Simulation summary

Zr$_3$Co$_7$Ni$_2$ (space group R$\bar{3}$m); r2SCAN; total magnetic moment per atom: 0.73 μB/atom
ScTi$_3$Co$_2$ (space group Pmc2$_1$); r2SCAN; total magnetic moment per atom: 0.00 μB/atom
CaNpVO$_6$ (space group C2/c); r2SCAN; total magnetic moment per atom: 0.00 μB/atom
Ca3Ta3VN8 (space group R-3m); r2SCAN; total magnetic moment per atom: 0.09 μB/atom
Mn5Rh6Si (space group Immm); r2SCAN; total magnetic moment per atom: 0.00 μB/atom
MoMn$_4$Zn (space group F$\bar{4}$3m); r2SCAN; total magnetic moment per atom: 0.00 μB/atom
Na$_2$FeF$_5$ (space group C2/c); r2SCAN+U; total magnetic moment per atom: 0.00 μB/atom
Li$_2$MnS$_2$ (space group Ibam); r2SCAN; total magnetic moment per atom: 0.00 μB/atom
Sc$_2$FeGe$_2$ (space group C2/m); r2SCAN; total magnetic moment per atom: 0.00 μB/atom
NbV$_2$O$_6$ (space group P1); r2SCAN+U; total magnetic moment per atom: 0.00 μB/atom
Rb$_2$TlNpBr$_6$ (space group P2$_1$/c); r2SCAN+U; total magnetic moment per atom: 0.40 μB/atom
Ba$_3$Ni$_2$NpO$_9$ (space group P$\bar{3}$m1); r2SCAN+U; total magnetic moment per atom: 0.20 μB/atom